HSE predicts that a (100) film of VZnGa2 (about 9 Å thick, with Ti for the outermost V) has an electronic DOS in a window of about ±0.2 eV centered on the Fermi energy of 0.373 states/eV per atom and a spin polarization P close to the Fermi level of -46.31 %.
r²SCAN predicts that monoclinic Ti2TaMo6 in C2/m has an electronic DOS in a window of about ±0.2 eV centered on the Fermi energy of 0.834 states/eV per atom.
HISS predicts that the tetragonal Hf2Co2Au (101) surface in P4/mbm (10.2 Å thick layer) has an electronic DOS in a window of about ±0.2 eV centered on the Fermi energy of 0.518 states/eV per atom.
r2SCAN+rVV10 gives the monoclinic Nb2WMo8 (001) surface in C2/m (13.6 Å thick layer) an electronic DOS in a window of about ±0.2 eV centered on the Fermi energy of 0.759 states/eV per atom.
GGA-PBEsol gives Ag2CuInSe4 in I-42m an electronic DOS in a window of about ±0.2 eV centered on the Fermi energy of 0.478 states/eV per atom, a Hill shear modulus of 10.06 GPa, an E_VRH of 28.43 GPa, a single-crystal elastic constant C11 of 91.27 GPa, a single-crystal elastic constant C12 of 88.50 GPa and a single-crystal elastic constant C13 of 28.08 GPa.
HSE gives the tetragonal LaTa2Ru3 (110) surface in P4/mmm (6.6 Å thick layer) an electronic DOS in a window of about ±0.2 eV centered on the Fermi energy of 0.814 states/eV per atom.
r²SCAN predicts that the orthorhombic CrIrCo2 (110) surface in Cmcm (8.8 Å thick layer) (remark: doubtful) has an electronic DOS in a window of about ±0.2 eV centered on the Fermi energy of 0.996 states/eV per atom, a spin polarization P close to the Fermi level of -15.94 % and a maximum site-projected spin moment of 2.534 Bohr magnetons.
HSE predicts that the hexagonal SrPt2Ge (11-20) surface in P63/mmc (10.8 Å thick layer) (remark: doubtful) has an electronic DOS in a window of about ±0.2 eV centered on the Fermi energy of 0.341 states/eV per atom.
HSEsol predicts that a (110) film of RhCu4Al5 (slab thickness ca. 9 Å, Miller indices {310} in the underlying cubic lattice, Ag substitution at the outermost Cu positions) has an electronic DOS in a window of about ±0.2 eV centered on the Fermi energy of 0.265 states/eV per atom.
GGA-PBEsol predicts that monoclinic InBiS2 in P21/m has an electronic DOS in a window of about ±0.2 eV centered on the Fermi energy of 0.148 states/eV per atom.
GGA-PBEsol predicts that a (001) film of Ti4CSb2 (approximately 14 Å thick, indexed in the ordered unit cell, with Sc on the outermost Ti sites) has an electronic DOS in a window of about ±0.2 eV centered on the Fermi energy of 0.759 states/eV per atom.
mBEEF predicts that a (10-10) film of CaZnPb (~12 Å thick, outermost Zn replaced by Hg) has an electronic DOS in a window of about ±0.2 eV centered on the Fermi energy of 0.499 states/eV per atom.
r2SCAN+SOC predicts that IrB in Cmcm has an electronic DOS in a window of about ±0.2 eV centered on the Fermi energy of 0.116 states/eV per atom.
HSE gives the (110) surface of Pt3Pd2 in I4/mmm (3.9 Å film) an electronic DOS in a window of about ±0.2 eV centered on the Fermi energy of 1.129 states/eV per atom.
r²SCAN gives hexagonal Zr6CuAs2 in P-62m an electronic DOS in a window of about ±0.2 eV centered on the Fermi energy of 0.826 states/eV per atom.
GGA-PBEsol predicts that a (10-10) film of La2PdAl6 (approximately 10 Å thick, indexed in the ordered unit cell, with Zn on the outermost Al sites) has an electronic DOS in a window of about ±0.2 eV centered on the Fermi energy of 0.584 states/eV per atom.
r²SCAN gives Ta3W3Mo2 in Immm an electronic DOS in a window of about ±0.2 eV centered on the Fermi energy of 0.462 states/eV per atom.
HSE gives the (100) surface of Au2PdSn in I-4m2 (4.1 Å film) (remark: doubtful) an electronic DOS in a window of about ±0.2 eV centered on the Fermi energy of 0.253 states/eV per atom.
GGA-PBEsol predicts that the rhombohedral RaWF6 (11-20) surface in R-3m (7.6 Å thick layer) has an electronic DOS in a window of about ±0.2 eV centered on the Fermi energy of 2.045 states/eV per atom.
HSE predicts that the (101) surface of HfZr2Zn3 in P4/mmm (12.4 Å film) has an electronic DOS in a window of about ±0.2 eV centered on the Fermi energy of 0.574 states/eV per atom.
HSEsol gives Zr2O in Pnnm an electronic DOS in a window of about ±0.2 eV centered on the Fermi energy of 0.286 states/eV per atom.
r2SCAN+SOC predicts that Heusler ScPd2Al has an electronic DOS in a window of about ±0.2 eV centered on the Fermi energy of 0.450 states/eV per atom and an average Fermi velocity of 6.678 10⁵ m/s.
r²SCAN gives orthorhombic SrCaGa2 in Amm2 an electronic DOS in a window of about ±0.2 eV centered on the Fermi energy of 0.459 states/eV per atom and an average Fermi velocity of 5.329 10⁵ m/s.
LDA (VWN) predicts that a (110) film of PtHg (~8 Å thick) has an electronic DOS in a window of about ±0.2 eV centered on the Fermi energy of 0.349 states/eV per atom.